Calculations on the reaction Ru(CH2CHCHCH2)(PhEt)* → Ru(CH2CHCCH2)(PhEt)* + H* on Ru(10-15) precovered with 5.9 CO per nm² (1.69 nm² cell, PhEt: ethylbenzene) with RPBE//rev-vdW-DF2 yield an energy of the transition state less that on the clean surface, both relative to the gas of 1.84 eV.

Calculations on the step MoBr4* + Si* → MoBr3* + SiBr* on Si-terminated Mo3Si(110) at a pre-existing Si coverage of 8.9 per nm² (1.35 nm² cell) with RPBE//rev-vdW-DF2 (remark: only an estimate, as no saddle converged) yield an energy of the transition state less that on the clean surface, both relative to the gas of 1.58 eV.

Calculations on Si2Cl6* dissociation to SiCl2SiCl3* + Cl* on the (10-12) face of Si-terminated NbSi2 carrying 3.3 N(CH3)2 per nm² (1.53 nm² cell) with rev-vdW-DF2 (remark: this method missed its lab check on clean surfaces' barriers; the layer rearranges into a higher form than its reference, and a lower one may exist; the search may have missed a lower arrangement of the layer; getting through the layer probably has a higher barrier; it binds differently on the clean surface) yield an energy of the transition state less that on the clean surface, both relative to the gas of -0.30 eV.

With r²SCAN+rVV10//rev-vdW-DF2, we obtain for the reaction Mo(CH2CHCHCH2)3* → Mo(CH2CHCHCH2)2(CH2CHCHCH)* + H* on Mo(110) precovered with 1.7 CH2CHCHCH2 per nm² (1.75 nm² cell) (remark: the same calculation in rev-vdW-DF2 missed its lab check on clean surfaces' barriers; the clean surface was searched harder than the layer) an energy of the transition state less that on the clean surface, both relative to the gas of 2.98 eV.

Calculations on the SiH4* + Cl* → SiH3* + HCl* step on Si-terminated CoSi2(111) bearing a Cl precoverage of 9.9 atoms per nm² (1.12 nm² cell) with r²SCAN+rVV10//rev-vdW-DF2 (remark: the same calculation in rev-vdW-DF2 missed its lab check on clean surfaces' barriers; the layer has a lower arrangement that the search missed; the barrier may be too high, as the path starts above the reactants' lowest state; the surface itself rearranges; the layer rearranges into a higher form than its reference, and a lower one may exist; may include a further rebuilding of the surface; the clean surface's value is doubtful) yield an energy of the transition state less that on the clean surface, both relative to the gas of 3.87 eV.

Calculations on the reaction Rh(Cp)* → Rh(cyclo[CCHCHCHCH])* + H* on Al/Rh-terminated RhAl(110) precovered with 3.0 Cl per nm² (1.01 nm² cell) with r²SCAN+rVV10//rev-vdW-DF2 (remark: the same calculation in rev-vdW-DF2 missed its lab check on clean surfaces' barriers; it binds differently on the clean surface) yield an energy of the transition state less that on the clean surface, both relative to the gas of 0.11 eV.

With rev-vdW-DF2, we obtain for CH3OH* dissociation to CH2OH* + H* on F/Rh(111) with 11.9 F atoms/nm² (1.01 nm² cell) (remark: this method missed its lab check on clean surfaces' barriers; the barrier may be too high, as the path starts above the reactants' lowest state; only an estimate, as no saddle converged; it binds differently on the clean surface) an energy of the transition state less that on the clean surface, both relative to the gas of 0.07 eV.

Calculations on the reaction cyclo[CCHCHCHCH]* → cyclo[CCCHCHCH]* + H* on Si-terminated PtSi(011) (axes b < a < c) precovered with 12.7 Pt per nm² (1.58 nm² cell) with RPBE//rev-vdW-DF2 (remark: the layer has a lower arrangement that the search missed; the surface itself rearranges; counts from the reactant's rearranged layer; the top may be too high, as its layer is in a higher form than the reactant's; the layer is metastable) yield an energy of the transition state less that on the clean surface, both relative to the gas of 0.42 eV.

With optB88-vdW//rev-vdW-DF2, we obtain for the reaction SiH3N(CH3)2* → N(CH3)2* + SiH3* on Si-terminated MnP-type RhSi(011) (axes b < a < c) precovered with 10.1 F per nm² (1.58 nm² cell) (remark: the same calculation in rev-vdW-DF2 missed its lab check on clean surfaces' barriers; the layer has a lower arrangement that the search missed; the barrier may be far too high, as the path may not begin at the reactant's lowest pose; the surface itself rearranges; counts from the reactant's rearranged layer; the top may be too high, as its layer is in a higher form than the reactant's; may include a further rebuilding of the surface; only an estimate, as no saddle converged; it binds differently on the clean surface; further bonds break past the saddle) an energy of the transition state less that on the clean surface, both relative to the gas of 0.32 eV.

With optB88-vdW//rev-vdW-DF2, we obtain for the reaction Co(iPr-dad)2* → Co(CH3CH(CH3)NCHCNCH(CH3)CH3)(iPr-dad)* + H* on Co/Si-terminated CoSi(100) precovered with 20.5 Co per nm² (1.56 nm² cell, iPr-dad: 1,4-diisopropyl-1,4-diazabutadiene) (remark: the same calculation in rev-vdW-DF2 missed its lab check on clean surfaces' barriers; the surface itself rearranges; DFT didn't follow the whole path; it binds differently on the clean surface) an energy of the transition state less that on the clean surface, both relative to the gas of -2.46 eV.

Calculations on the reaction Sc(Me-amd)3* → Sc(CH3NC(CH3)NCH2)(Me-amd)2* + H* on Al/Sc-terminated Al3Sc(111) precovered with 2.0 Me-amd per nm² (2.03 nm² cell, Me-amd: N,N'-dimethylacetamidinate) with RPBE//rev-vdW-DF2 (remark: the layer rearranges into a higher form than its reference, and a lower one may exist; it binds differently on the clean surface) yield an energy of the transition state less that on the clean surface, both relative to the gas of 2.33 eV.

Calculations on the surface step Ir(acac)3* → Ir(acac)2* + acac* on a slab of Ir(111) carrying 3.7 preadsorbed CH3 per nm² (1.61 nm² cell, acac: acetylacetonate) with RPBE//rev-vdW-DF2 (remark: the clean surface was searched harder than the layer; DFT didn't follow the whole path; the clean surface's value is doubtful) yield an energy of the transition state less that on the clean surface, both relative to the gas of 2.15 eV.

With rev-vdW-DF2, we obtain for the reaction TiCpCl3* → Ti(cyclo[CCHCHCHCH])Cl3* + H* on Al-terminated Al3Ti(110) precovered with 17.1 H per nm² (1.4 nm² cell) (remark: this method missed its lab check on clean surfaces' barriers; the surface itself rearranges; the layer rearranges into a higher form than its reference, and a lower one may exist; the search may have missed a lower arrangement of the layer) an energy of the transition state less that on the clean surface, both relative to the gas of 0.03 eV.

Calculations on Si3H8(ads) → SiH3SiH2SiH2(ads) + H(ads) on MoSi2(112) (tetragonal, Si termination, Br precoverage 6.5 nm⁻²) (1.24 nm² cell) with optB88-vdW//rev-vdW-DF2 (remark: the same calculation in rev-vdW-DF2 missed its lab check on clean surfaces' barriers; the layer has a lower arrangement that the search missed; the surface itself rearranges; the layer rearranges into a higher form than its reference, and a lower one may exist; it binds differently on the clean surface) yield an energy of the transition state less that on the clean surface, both relative to the gas of 0.82 eV.

With optB88-vdW//rev-vdW-DF2, we obtain for the reaction TaBr5* → TaBr4* + Br* on Si-terminated TaSi2(10-12) precovered with 7.9 Cl per nm² (1.53 nm² cell) (remark: the same calculation in rev-vdW-DF2 missed its lab check on clean surfaces' barriers; the surface itself rearranges; counts from the reactant's rearranged layer; the top may be too high, as its layer is in a higher form than the reactant's; may include a further rebuilding of the surface; the clean surface was searched harder than the layer; it binds differently on the clean surface) an energy of the transition state less that on the clean surface, both relative to the gas of 2.31 eV.

With r²SCAN+rVV10//rev-vdW-DF2, we obtain for the reaction AlI3* → AlI2* + I* on Al-terminated Al3Ta(110) precovered with 8.6 CH3O per nm² (1.4 nm² cell) (remark: the same calculation in rev-vdW-DF2 missed its lab check on clean surfaces' barriers; the layer has a lower arrangement that the search missed; the surface itself rearranges; only an estimate, as no saddle converged; it binds differently on the clean surface) an energy of the transition state less that on the clean surface, both relative to the gas of 2.78 eV.